First-principles data

NiP2Y in I-4m2, point defect As_P, substitution level 1/18 by GAM => density of states N(E) averaged over approximately E_F ± 0.4 eV 0.312 states/eV per atom
IrRu9 in P-6m2 by DFT (PBEsol) (remark: doubtful: the average over energy may be far from the value at the Fermi level itself, and can even change the other way) => density of states N(E) averaged over approximately E_F ± 0.4 eV 0.810 states/eV per atom
B2CY in Pbam, point defect P_B (next to 1 B and 2 C), substitution level 1/16 by BEEF-vdW => density of states N(E) averaged over approximately E_F ± 0.4 eV 0.224 states/eV per atom
AgB8Ni15 in Imm2 by r2SCAN meta-GGA => density of states N(E) averaged over approximately E_F ± 0.4 eV 0.583 states/eV per atom